Y4Hf5N10 (space group #12) by r2SCAN => net magnetization 0.00 μB/atom
ordered Hf0.5Zr0.5O2 (space group #115) by r2SCAN => formation energy from the elements -3.73 eV atom⁻¹
SrNiO3 (space group #185) by r2SCAN+U => volume per atom 12.0 Å^3/atom
Al2Te5 (space group #12) by rev-vdW-DF2 => volume per atom 32.1 Å^3/atom
As2S9 (space group #199) by rev-vdW-DF2 => net magnetization 0.00 μB/atom
CsLa2AgSe4 (space group #160) by r2SCAN+rVV10 => volume per atom 32.0 Å^3/atom
Sc2ZrGe3 (space group #63) by r2SCAN => D_calc 5.82 g/cm³, decomposition energy ΔEd (compound minus competing phases) 2 meV/atom, cohesive energy 5.12 eV atom⁻¹, density of states at the Fermi energy 0.41 per eV per atom
ordered Mg0.5Cd0.5S (space group #122) by HSE06 => calculated minimum direct energy gap 3.25 eV, calculated band gap including spin-orbit coupling 3.24 eV, D_calc 3.31 g/cm³, decomposition energy ΔEd (compound minus competing phases) 37 meV/atom
BiSc3(BO3)4 (space group #148) by r2SCAN => D_calc 4.49 g/cm³, cohesive energy 6.61 eV atom⁻¹
(1 0 -4) NaCa3AlAs2Se2 surface (space group #15) by r2SCAN+rVV10 => surface energy σ 0.61 J m⁻²
Ca23HgSb8(BO3)8 (space group #156) by r2SCANh => formation energy from the elements -2.57 eV atom⁻¹
(1 1 0) LiMgZrAl surface (space group #216) by r2SCAN => surface energy σ 1.05 J m⁻²
Cu2MoO5 (space group #12) by HSE06 => calculated minimum direct energy gap 3.26 eV, D_calc 4.57 g/cm³, decomposition energy ΔEd (compound minus competing phases) 24 meV/atom
V3(PO4)2 (space group #53), v_V (q = 0), vanadium chemical potential at its upper limit by r2SCAN+U => formation energy 2.07 eV
(0 0 1) Mg5Ta4O15 surface (space group #1) by PBEsol => surface energy σ 0.90 J m⁻²
MgHfTe3 (space group #148) by HSE06 => calculated minimum direct energy gap 1.60 eV